Calculated properties

Ir₂ZnGe (P4/mmm) | r²SCAN | formation energy from the elements -0.18 eV atom⁻¹
K₄MnNp₃S₈ (R3̄m) | r2SCAN+rVV10 | formation energy from the elements -1.76 eV atom⁻¹
Y₃HfGa₁₂ (P4/mmm) | r²SCAN | formation energy from the elements -0.50 eV atom⁻¹
RbTlNiBr6 (P312) | r2SCAN+U+rVV10 | formation energy from the elements -0.90 eV atom⁻¹
Ce₂EuS₂F₄ (I4/mmm) | r²SCAN | formation energy from the elements -3.61 eV atom⁻¹
Ba₂In₄Sn₃Ge (P4̄m2) | r²SCAN | formation energy from the elements -0.42 eV atom⁻¹
PtGeSi (P2₁/c) | r²SCAN | formation energy from the elements -0.37 eV atom⁻¹
RbK₂ZnF₆ (P2₁/c) | r²SCAN | formation energy from the elements -2.60 eV atom⁻¹
RbLi₂ScCl₆ (R3̄) | r2SCAN+rVV10 | formation energy from the elements -2.33 eV atom⁻¹
TbNiSi₂ (Cmcm) | r²SCAN | formation energy from the elements -0.89 eV atom⁻¹
Nb₆IrSb (Pm3̄) | r²SCAN | formation energy from the elements -0.33 eV atom⁻¹
CuNiCo₄Se₈ (F4̄3m) | r²SCAN | formation energy from the elements -0.36 eV atom⁻¹
Pa2N2S (P-3m1) | r²SCAN | formation energy from the elements -2.10 eV atom⁻¹
YFe₄Ga₈ (I4/mmm) | r²SCAN | formation energy from the elements -0.24 eV atom⁻¹
RhSb2 (Pnnm) | r²SCAN | formation energy from the elements -0.48 eV atom⁻¹
Mg₃Rh₂Ga₄ (C2/m) | r²SCAN | formation energy from the elements -0.49 eV atom⁻¹
SrIr₄Zn₈ (I4/mmm) | r²SCAN | formation energy from the elements -0.33 eV atom⁻¹
Mo2IrPt (Pmm2) | r²SCAN | formation energy from the elements -0.35 eV atom⁻¹
MnNi₅Rh₂ (Pbam) | r²SCAN | formation energy from the elements -0.06 eV atom⁻¹
BaSrCa₂In₂ (P3̄m1) | r²SCAN | formation energy from the elements -0.39 eV atom⁻¹
ZrZn (Pnma) | r²SCAN | formation energy from the elements -0.27 eV atom⁻¹
MnCo₁₀B₃ (Fm3̄m) | r²SCAN | formation energy from the elements -0.08 eV atom⁻¹
Sc₂ZrN₃ (P3̄m1) | r²SCAN | formation energy from the elements -2.13 eV atom⁻¹
K₃MoN₃ (Cmcm) | r²SCAN | formation energy from the elements -0.53 eV atom⁻¹